First-principles data

Cd2AsP (P212121), temperature: 300 / r²SCAN+rVV10 / lattice thermal conductivity in its best direction at 300 K by the Boltzmann equation in r2SCAN: 1.82 W/(m K) / mean lattice thermal conductivity with one isotope of each element at 300 K by the Boltzmann equation in r2SCAN: 1.65 W/(m K) / share of the heat-carrying phonons' scattering that is by four-phonon collisions at 300 K by the Boltzmann equation in r2SCAN: 12.9 % / free path beyond which half of the heat is carried at 300 K by the Boltzmann equation in r2SCAN: 64.7 nm / lattice thermal conductivity along a at 300 K by the Boltzmann equation in r2SCAN: 1.47 W/(m K) / lattice thermal conductivity along b at 300 K by the Boltzmann equation in r2SCAN: 1.63 W/(m K)
YCoC (P4/mmm) / DFT-r2SCAN / theoretical band gap: 0.00 eV [lab value: YCoC (P42/mmc): band gap 0 eV (a metal, no gap)]